{"compound": "Sc₃Pd₂Cu", "space_group": "No. 123", "method": "MACE-MPA-0 (machine-learned potential)", "K0 [GPa]": 92}
{"compound": "Au6InSn", "space_group": "P-6m2", "method": "MACE-MPA-0 (machine-learned potential)", "K0 [GPa]": 95}
{"compound": "TaNb2Mn3Co3Ga3", "space_group": "Imm2", "method": "PBEsol", "K0 [GPa]": 229}
{"compound": "Na₂SrSiO₄", "space_group": "No. 121", "method": "HISS", "K0 [GPa]": 82}
{"compound": "NbS₂F₂", "space_group": "No. 2", "method": "rVV10", "K0 [GPa]": 42}
{"compound": "Al₂Pd₃Zn", "space_group": "No. 123", "method": "PBEsol", "K0 [GPa]": 168}
{"compound": "Mg2TiTaN4", "space_group": "P2/m", "method": "SevenNet-0 (machine-learned potential)", "K0 [GPa]": 180}
{"compound": "ScMg₃AlO₆", "space_group": "No. 160", "method": "PBEsol", "K0 [GPa]": 150}
{"compound": "K₂BeO₂", "space_group": "No. 139", "method": "PBEsol", "K0 [GPa]": 36}
{"compound": "Sn₂PbSi₅", "space_group": "No. 35", "method": "GFN1-xTB (tight binding)", "K0 [GPa]": 69}
{"compound": "Mg2HfZn3", "space_group": "P4/mmm", "method": "PET-MAD-S 1.6 (machine-learned potential)", "K0 [GPa]": 69}
{"compound": "AgIn2PSe2", "space_group": "I-4m2", "method": "PBEsol", "K0 [GPa]": 58}
{"compound": "BeZnCd₂S₄", "space_group": "No. 111", "method": "PBEsol+D3(BJ)", "K0 [GPa]": 78}
{"compound": "TlGeSbCl₆", "space_group": "No. 149", "method": "PBEsol", "K0 [GPa]": 17}
{"compound": "ZrSnPtSe₆", "space_group": "No. 8", "method": "rVV10", "K0 [GPa]": 37}
{"compound": "ordered In₀.₂₅Ga₀.₇₅P₀.₂₅Sb₀.₇₅", "space_group": "No. 156", "method": "PET-OMAD-S (machine-learned potential)", "K0 [GPa]": 50}